- tetragonal SnIn4Mg4 (No. 139): hybrid DFT (HSE06) theoretical band gap 0.00 eV
- monoclinic Zr2SnSTe4Se (No. 8): DFT (r2SCAN) (remark: doubtful: it relaxed to a cell whose proportions differ from the given one's by over 8%) DOS within ~0.4 eV of E_F 0.282 states/eV per atom, Hill shear modulus 11.51 GPa, E_VRH 28.55 GPa, Γ-point frequency of the computational cell's topmost phonon branch 284.0 cm^-1, Hill-averaged Poisson ratio 0.240, speed of sound (longitudinal, polycrystalline) 2.497 km s⁻¹
- La5Ag (P4/mmm), Cd substituting for Ag, 1 in 4: DFT-PBEsol substitution energy E_sub -0.10 eV
- tetragonal SnGaCu2La (No. 129), neutral Ga_Sn, 30-atom host supercell, chemical potentials taken from the elemental phases: SOGGA11 (remark: doubtful: it includes the strain energy of another functional's geometry) energy of formation 0.21 eV